{"compound": "F impurity at an interstitial site in the Σ75 asymmetric GB of fcc Cu, θ = 52.2°, (3 -4 0)/(2 -11 10)", "system": "number 2 of 62 candidate sites, most stable first, ranked by a machine-learned force field, solute areal density 1.04 nm⁻²", "method": "PBEsol + Landauer transport", "remark": "the same calculation in r2SCAN missed its lab check on pure metals' clean boundaries; the solute changed the boundary's structure", "ΔRA relative to the clean boundary [fΩ m²]": 0.071, "resistance-area product [fΩ m²]": 0.266, "mean electron reflection probability [%]": 23.7, "areal Landauer conductance [×10¹⁵ S/m²]": 0.8916}
{"compound": "Ru-doped Σ9 (221)[1-10] symmetric tilt grain boundary in bcc Mo", "system": "replacing Mo, 1.12 solute atoms per nm²", "method": "PBEsol + Landauer transport", "remark": "the same calculation in r2SCAN missed its lab check on pure metals' clean boundaries; may not be converged", "ΔRA relative to the clean boundary [fΩ m²]": -0.004, "resistance-area product [fΩ m²]": 0.842, "mean electron reflection probability [%]": 51.0, "areal Landauer conductance [×10¹⁵ S/m²]": 0.6062}